Formula & System & Functional & Remark & Average H–Si ICOHP of added H bonded to 1 Si [eV] & Average covalent bond order ICOBI between H and Si for newly added H bonded to 1 Si \\
\hline
Si(111)-H surface (one H on each top Si atom) at an adsorbed HF coverage of 5.2 per nm² & 1.15 nm² cell & r2SCAN+rVV10 & a rebuilt layer, which a real surface needn't reach; from a provisional projection & -6.11 & 0.94 \\